Q: What does detailed balance with unit sticking on optB88-vdW//rev-vdW-DF2 give for MoO₂I on the (110) surface of molybdenum (remark: the same calculation in rev-vdW-DF2 missed its lab check on binding energies; a bond is so stretched that an adsorbate may be little more than its pieces; some starts fell apart, so it may be short-lived)?
A: The log10 of the desorption rate constant in s⁻¹ (200 °C) is -46.3, the log10 of the desorption rate constant in s⁻¹ (300 °C) is -34.9 and the log10 of the desorption rate constant in s⁻¹ (400 °C) is -26.9.